With vdW-DF-cx, we obtain for Ag2PdF5 in C2/m, monoclinic (remark: doubtful: it includes the strain energy of another functional's geometry) an energy of formation of -1.19 eV per atom.